NaFeCr4S8 (space group F-43m) was studied in hybrid DFT (HSE06), where its largest atomic magnetic moment equals 3.84 μB, its J_s equals 0.31 T and its energy of the lowest non-ferromagnetic order relative to the ferromagnetic state equals -51 meV per magnetic atom.
Mn4WN5 (space group I-4) was studied in DFT (r2SCAN), where its largest atomic magnetic moment equals 3.36 μB, its J_s equals 0.00 T, its unsigned degree of spin polarisation at E_F equals 0.00 % and its energy of the lowest non-ferromagnetic order relative to the ferromagnetic state equals -334 meV per magnetic atom.
FeSeF7 (space group P21) was studied in r²SCAN+U+rVV10, where its largest atomic magnetic moment equals 4.05 μB, its J_s equals 0.00 T and its energy of the lowest non-ferromagnetic order relative to the ferromagnetic state equals -87 meV per magnetic atom.
Within DFT (r2SCAN), Mn3Au (space group P4/mmm) (remark: the magnetic order is undecided) is found to have a largest atomic magnetic moment of 4.04 μB, a J_s of 0.28 T, an unsigned degree of spin polarisation at E_F of 37 % and an energy of the lowest non-ferromagnetic order relative to the ferromagnetic state of -293 meV per magnetic atom.
Within DFT (r2SCAN), GaRuO4 (space group Pnc2) is found to have a largest atomic magnetic moment of 1.36 μB, a J_s of 0.00 T and an energy of the lowest non-ferromagnetic order relative to the ferromagnetic state of -150 meV per magnetic atom.
TiV2O4 (space group Fd-3m) was studied in DFT (r2SCAN), where its largest atomic magnetic moment equals 2.01 μB, its J_s equals 0.00 T and its energy of the lowest non-ferromagnetic order relative to the ferromagnetic state equals -266 meV per magnetic atom.
FeGaGe2 (space group Cmmm) was studied in DFT (r2SCAN), where its largest atomic magnetic moment equals 1.86 μB, its J_s equals 0.00 T, its unsigned degree of spin polarisation at E_F equals 0.00 % and its energy of the lowest non-ferromagnetic order relative to the ferromagnetic state equals -82 meV per magnetic atom.
Within DFT (r2SCAN), Cu2Al2O5 (space group R-3m) (remark: the magnetic order is undecided) is found to have a largest atomic magnetic moment of 0.67 μB, a J_s of 0.26 T, an unsigned degree of spin polarisation at E_F of 100 % and an energy of the lowest non-ferromagnetic order relative to the ferromagnetic state of -1 meV per magnetic atom.
Within DFT (r2SCAN), ordered FeGa1.5Al2.5 (space group P4/nmm) is found to have a largest atomic magnetic moment of 1.04 μB, a J_s of 0.00 T, an unsigned degree of spin polarisation at E_F of 0.00 % and an energy of the lowest non-ferromagnetic order relative to the ferromagnetic state of -16 meV per magnetic atom.
Within r²SCANh, HgNi3O4 (space group P-3m1) is found to have a largest atomic magnetic moment of 1.66 μB, a J_s of 0.00 T and an energy of the lowest non-ferromagnetic order relative to the ferromagnetic state of -75 meV per magnetic atom.
CuGa3O6 (space group P-1) was studied in DFT (r2SCAN), where its largest atomic magnetic moment equals 1.03 μB, its J_s equals 0.00 T and its energy of the lowest non-ferromagnetic order relative to the ferromagnetic state equals -22 meV per magnetic atom.
Within DFT (r2SCAN), FeRu4Al3 (space group P4/mmm) is found to have a largest atomic magnetic moment of 3.07 μB, a J_s of 0.00 T, an unsigned degree of spin polarisation at E_F of 0.00 % and an energy of the lowest non-ferromagnetic order relative to the ferromagnetic state of -66 meV per magnetic atom.